Computed values

With HSE06, we obtain for 3C-gallium monophosphide a band gap by HSE06 of 2.26 eV. Experiment gives it a band gap of 2.24 eV (sphalerite, 298 K).